Computed values

ZB indium monophosphide
functional: HSE06 (as a correction to r²SCAN forces)
cell parameter a: 5.922 angstrom
expt.: a = 5.869 Å (sphalerite, 291.15 K)

amorphous HfO2 with 6.7 OH per nm², reaction [C4H4N]* + HfCl4 → Cl* + [C4H4N]HfCl3 at a full inhibitor layer of pyrrole (bound by pyrrole + OH* → C4H4N* + H2O; 3.3 per nm²), 1.19 nm² cell, gas at 10 Pa
functional: transition-state theory on optB88-vdW//r²SCAN+rVV10
remark: not checked against measurements; from a constrained structure, not a true saddle; one patch of a glass that a learned potential made; the products lie above the transition state; with estimated vibrations
kB T² d ln k/dT for the reaction from the adsorbed state at 250 °C: 0.58 eV
base-10 logarithm of the unimolecular rate constant from the adsorbed state in s⁻¹ at 250 °C: 7.6
log10 of the reaction probability at 250 °C: -1.1

rutile-type TiO₂–HfO₂ superlattice with (110) interfaces, 1 and 1 cation planes in turn, stress-free, space group Pm, the ideal rutile cell's axes a ≤ b, single domain at 0 K and fixed strain
functional: r²SCAN+rVV10 with PBEsol's Born charges and ε∞
remark: this method missed its lab check; the cell is polar, so this may be a frozen ferroelectric's response; undoped rutile TiO2 comes out much too soft
average static dielectric constant: 64.1
static εr normal to the layers: 42.1
total (electronic + ionic) dielectric constant along a: 34.6
total (electronic + ionic) dielectric constant along b: 34.6
static permittivity εc: 123

Pca2_1 Hf₀.₅Zr₀.₅O₂ (111) slab in vacuum (4 cation layers), polar axis c, Hf and Zr in alternate planes, with 1 × (OH⁻ added on the positive face and H⁺ added on the negative face) per 45 Å² cell
functional: r²SCAN+rVV10
remark: not checked against measurements
effective coordination number in cation layer 1, counted from the positively polarized surface: 6.0
effective coordination number in cation layer 2, counted from the positively polarized surface: 6.7
effective coordination number in cation layer 3, counted from the positively polarized surface: 6.8
effective coordination number in cation layer 4, counted from the positively polarized surface: 5.9

reaction RuF₂(CO)₂(g) → RuF₂(CO)(g) + CO(g)
functional: r²SCAN-D4//ωB97X-D3(BJ)
remark: not checked against measurements; a ground state's spin is unsure
dissociation energy at 0 K: 1.65 eV

Mo(110)-(2×1)-O (θ = 1/2, 3-fold hollow sites), surface Mo atom (bonded to O and 10 Mo, and to O of the adsorbate; 1.1 Å below the adsorbate-free surface's top heavy atom) beside intact adsorbed BuOH, coverage 0.89 per nm²
functional: r²SCAN on r²SCAN+rVV10 geometries
Bader charge on Mo in the ground state: 0.52 e
Bader charge of Mo with the core hole (hole charge included): 0.09 e

vacant oxygen site near the boundary between amorphous Al₂O₃ and the (2̄01) face of β-phase Ga₂O₃, 1.0 Å into the amorphous Al2O3 from interface 2, at a site bonded to 3 Al
functional: hybrid DFT (HSE06)
remark: one site in one model; one charge is only metastable; a lower structure may be missing; this method missed its lab check; includes rebonding
vertical level above valence band of β-Ga2O3 (charge +1 to +2): 2.75 eV
ionic relaxation energy in charge state +2 after a vertical transition from charge state +1: 2.30 eV
ΔQ (+2/+1): 8.2 amu^½ Å

clean Si(001)-2×1, band of the umbrella of SiH3 bonded to Si (one mode per cell) at the reacting site after the step Si2H6(g) → Si2H5* + H* (at neighbouring atoms of two dimers in one row (bare Si and bare Ge)), 2.4 nm² cell
functional: DFT (PBEsol)
remark: the product may have lower forms
harmonic frequency ω: 757 1/cm

CaCu₅ (space group #191)
functional: RPBE + Boltzmann transport
remark: the same calculation in r2SCAN missed its lab check
phonon-limited electrical resistivity along a at 673 K: 18.4 μΩ·cm
c-axis phonon-limited resistivity at 673 K: 8.89 μΩ·cm
directionally averaged electron-phonon resistivity at 673 K: 13.6 μΩ·cm

amorphous SiO₂ surface bearing 4.1 OH groups per nm², reaction O-H* + Hf(MeCp)2Me(OMe) → O-Hf(MeCp)2Me* + MeOH (Hf(MeCp)2Me(OMe) = methoxo(methyl)bis(methylcyclopentadienyl)hafnium) at a full inhibitor layer of trimethoxy(propyl)silane (bound by Si(nPr)(OMe)3 + H* → SiC5H13O2* + CH4O; 2.8 per nm²), less one molecule per cell,, 1.45 nm² cell, gas at 10 Pa
functional: transition-state theory on HSE06-D3(BJ)//r²SCAN+rVV10
remark: not checked against measurements; a spectator ligand has slipped on or left its metal; one patch of a glass that a learned potential made; the slab has a lower form; with estimated vibrations
log10 of the rate constant of the reverse reaction in s⁻¹ at 250 °C: 10.5

amorphous SiC:H dielectric whose H atomic fraction is 42% (represented by Si₄₀C₄₄H₆₀), reaction Si-H + HCl → Si-Cl + H2 of one molecule with one Si-H bond, at one 1.48 Å bond picked as typical, with the attacked Si bonded to H at 1.48, C at 1.85, C at 1.87 and C at 1.89 Å, and the leaving H to 1 Si
functional: rev-vdW-DF2 on r²SCAN+rVV10 geometries
remark: barely checked against measurements; the glass is a bond-switching model; probably about 0.2 eV too low, to judge by coupled cluster on molecules
TS energy (relative to the isolated molecule and bare glass): 1.64 eV
transition-state energy above the molecule's lowest state beside the bond: 1.53 eV

gas-phase dissociative electron attachment e⁻ + nPrSH → CH3CH2CH2S + H⁻, parent molecule: 1-propanethiol
functional: r²SCAN-D4//ωB97X-D3(BJ)
remark: not checked against measurements
thermochemical threshold Eth(0 K): 2.87 eV